Calculated properties

DFT (PBEsol) gives Na₂CdCl₄ (space group Cmmm) (lattice parameters set to Na₂MgCl₄ values) a lowest optical phonon at the zone centre (negative if imaginary) of 63.87 cm⁻¹, a mean electronic relative permittivity of 2.824 and a long-wavelength refractive index (mean over directions) of 1.680.
HISS predicts that RuPd₂NiGe₂ (space group P4̄m2) has a bulk modulus of 174 GPa.